Computed values

Formula & Symmetry & Method & Remark & Heat of formation [eV/atom] & measured \\
\hline
Ca6Al2O & Fm-3m & SevenNet-l3i5 (machine-learned potential) & - & -0.73 & - \\
Cs2Ba2PAs & P4mm, no. 99 & DFT (PBEsol) & - & -0.73 & - \\
CsKNaP (cesium potassium sodium phosphide) & P-3m1, no. 164 & SevenNet-l3i5 (machine-learned potential) & - & -0.28 & - \\
Cr-Ru-Zn-Ga compound CrRu2ZnGa & Pmmn, no. 59 & DFT (PBEsol) & - & -0.07 & - \\
MgGeSe2 & P4/mmm & HSE06 hybrid DFT & - & -0.77 & - \\
RbMg4Sb3 & P4/mmm & AM05 & - & -0.43 & - \\
Sc2Cr4Ge5 (scandium chromium germanide) & Ibam, no. 72 & DFT (PBE) & - & -0.34 & - \\
Hf-Pd-Fe-Ga compound HfPdFeGa & F-43m, no. 216 & RPA@PBEsol & not the ground state; doubtful: it includes the strain energy of another functional's geometry & -0.47 & - \\
Mo-Rh compound MoRh5 & Cmmm, no. 65 & SevenNet-l3i5 (machine-learned potential) & - & -0.14 & - \\
Sr4La4Sb3As & Amm2, no. 38 & MACE-MPA-0 (machine-learned potential) & - & -0.88 & - \\
C6H12AgN2O8 & P-1, no. 2 & DFT-LDA & doubtful: it includes the strain energy of another functional's geometry & -0.72 & - \\
Mg6TiO8 (magnesium titanium oxide) & Fm-3m, no. 225 & DFT (PBEsol) & - & -2.82 & - \\
InAl5P3Sb3 & P3m1, no. 156 & r²SCAN-L & - & -0.36 & - \\
Sb2TeSeS & C2/m, no. 12 & rev-vdW-DF2 & - & -0.27 & - \\
HgScAu & Cmcm & DFT (PBEsol) & - & -0.64 & - \\
ordered Sr0.5Ba0.5O2 & C2/m, no. 12 & RPA@r²SCAN & - & -2.14 & - \\
BaLa2Nb2O9 (barium lanthanum niobium oxide) & I4/mmm, no. 139 & rMS-RPBEl & doubtful: it includes the strain energy of another functional's geometry & -2.94 & - \\
silver metavanadate (AgVO3) & R-3, no. 148 & DFT (PBEsol) & - & -1.70 & - \\
Zr4HfAlN6 (zirconium hafnium aluminum nitride) & C2/m, no. 12 & DFT (PBEsol) & - & -1.42 & - \\
CaYSeS & P4mm, no. 99 & r2SCAN meta-GGA & - & -2.25 & - \\
Ti4RuAu & P4/mmm & SevenNet-0 (machine-learned potential) & - & -0.49 & - \\
anatase hafnium oxide & - & r2SCAN meta-GGA & - & -3.90 & HfO2 (monoclinic, P21/c): formation enthalpy = -1144.7 kJ/mol (298 K) \\
ordered Sc2Se1.5Te1.5 & R-3m, no. 166 & r²SCAN+rVV10 & doubtful: it includes the strain energy of another functional's geometry & -1.64 & - \\
La-In-Ga compound La3In2Ga & P-3m1, no. 164 & r²SCAN+rVV10 & - & -0.63 & - \\
Cu2ZnGeSe3Te & Cm, no. 8 & DFT (PBEsol) & - & -0.28 & - \\
Sc3Ru2Zn4 & C2/m & DFT-LDA & doubtful: it includes the strain energy of another functional's geometry & -0.33 & - \\
C20H12Cl2N4O4 & Cc & r²SCAN+D3(BJ) & - & -0.18 & - \\
Al2Se3S2 & Cm, no. 8 & MACE-MPA-0+D3(BJ) (machine-learned potential) & - & -0.60 & - \\
Ba-Zn-Cd-Ga compound BaZnCdGa2 & Imm2, no. 44 & PET-OMAD-S (machine-learned potential) & - & -0.34 & - \\
Mg3Cu4Ga & I4/mmm & PET-OMat-S (machine-learned potential) & - & -0.12 & - \\
Nb4C5 (niobium carbide) & I4/m, no. 87 & r2SCAN meta-GGA & - & -0.18 & - \\
Ti6Cd2C & Fm-3m & DFT (PBEsol) & - & -0.24 & - \\